Computed values

formula & symmetry & system & functional & remark & surface energy γ [J m-2] \\
\hline
tetragonal PdNiCu4 & No. 123 & (101) facet, 10.2 Å thick layer & DFT-PBEsol & - & 2.06 \\
MgZn3Se3Te & R3m & (11-20) surface, 6.2 Å film & DFT-PBEsol & - & 0.41 \\
orthorhombic Rh5Al & No. 65 & (100) facet, 11.3 Å thick layer & DFT-HSE06 & doubtful: it includes the strain energy of another functional's geometry & 2.47 \\
tetragonal TaMo8 & No. 139 & (110) facet, 6.7 Å thick layer & DFT-PBEsol & - & 3.24 \\
Ca2Pd & P-62m & (10-10) surface, 6.8 Å film & PET-OMat-S (machine-learned potential) & - & 0.42 \\
Ti2Au2C & R-3m & (10-11) surface, 10.5 Å film & DFT-PBEsol & - & 1.76 \\
tetragonal TiZnBi & No. 139 & (100) facet, 12.5 Å thick layer & r2SCAN+SOC & doubtful: it includes the strain energy of another functional's geometry & 1.07 \\
orthorhombic Pt3Ni2Al & No. 65 & (010) facet, 5.8 Å thick layer & DFT-HSE06 & doubtful: it includes the strain energy of another functional's geometry & 1.88 \\
tetragonal CaNiAsN & No. 129 & (100) facet, 7.3 Å thick layer & DFT-r2SCAN & - & 1.20 \\
orthorhombic SrCuSn2 & No. 63 & (001) facet, 9.0 Å thick layer & DFT-PBEsol & - & 0.76 \\
tetragonal Ta5Mn4Fe & No. 123 & (110) facet, 4.3 Å thick layer & DFT-PBEsol & - & 2.91 \\
trigonal Mo2Al & No. 164 & (10-11) facet, 8.8 Å thick layer & PET-MAD-S 1.6 (machine-learned potential) & - & 2.86 \\
tetragonal ordered Cd0.2Zn0.8S0.2Se0.8 & No. 119 & (100) facet, 4.0 Å thick layer & DFT-HSE06 & - & 0.28 \\
In3Al2N3P2 & Cm & (010) surface, 5.4 Å film & DFT-r2SCAN & - & 1.07 \\
monoclinic K5AuCl4 & No. 12 & (100) facet, 12.9 Å thick layer & DFT (LDA) & doubtful: it includes the strain energy of another functional's geometry & 0.48 \\
tetragonal HfTaN & No. 129 & (100) facet, 6.5 Å thick layer & MACE-MPA-0 (machine-learned potential) & - & 2.22 \\
tetragonal In2SbSe & No. 123 & (110) facet, 14.8 Å thick layer & MACE-MPA-0 (machine-learned potential) & - & 0.22 \\
tetragonal SrMg3La2 & No. 123 & (110) facet, 8.4 Å thick layer & DFT-HSE06 & doubtful: it includes the strain energy of another functional's geometry & 0.70 \\
Al4PAsSb2 & P3m1 & (11-20) surface, 4.1 Å film & DFT (LDA) & doubtful: it includes the strain energy of another functional's geometry & 0.60 \\
ZrCu3 & P63/mmc & (0001) surface, 10.4 Å film & EAM (force field) & - & 1.23 \\
orthorhombic LaPTe & No. 62 & (010) facet, 10.1 Å thick layer & optPBE-vdW & doubtful: it includes the strain energy of another functional's geometry & 0.88 \\
tetragonal Nb5Mo4 & No. 139 & (110) facet, 13.6 Å thick layer & DFT-PBEsol & - & 2.71 \\
Hf5C4N & C2/m & (100) surface, 14.1 Å film & PET-MAD-S 1.6 (machine-learned potential) & - & 4.28 \\
hexagonal YCuPb & No. 186 & (10-10) facet, 3.9 Å thick layer & DFT-HSE06 & doubtful: it includes the strain energy of another functional's geometry & 1.17 \\